Computed values

CsAuI4O12 in C2, neutral vacancy on the iodine sublattice (V_I) (site 2 of 2), 36-atom cell / PBEsol / total spin moment per cell 1 μ_B / highest spin moment of any atom 0.279 μ_B
BiRhBr6, neutral vacancy on the bismuth sublattice (V_Bi) in a sheet, 32-atom cell / vdW-DF2 / total spin moment per cell 3 μ_B / highest spin moment of any atom 0.330 μ_B